According to r²SCAN+rVV10 with HSE06 band edges, the point defect V_Se in Ag2CdSnTe2Se2 (space group Fmm2, No. 42) (at the defect's most favorable μ limit) (remark: further charges may be stable) has an E_form (E_F at midgap) of 1.58 eV.

According to HSE06, the point defect C_Bi in DyPdBi (space group F-43m, No. 216) (remark: 4f levels left out) has a (-/0) CTL above the VBM of 0.00 eV and a (-/0) CTL below the CBM of 0.24 eV.

According to r2SCAN, the (1 1 4) surface of Sr2Mn3As2O2 (space group I4/mmm, No. 139) (outermost layer half a layer of Mn, subsurface SrAs) has a site-projected magnetic moment of the outermost Mn atoms of 3.85 μB.

At the HSE06 level, the point defect F_O in BaMgO2 (space group P4/nmm, No. 129) (2c site (0.25, 0.25, 0.66)) shows a (0/+) CTL above the VBM of 4.17 eV and a (0/+) CTL below the CBM of 0.02 eV.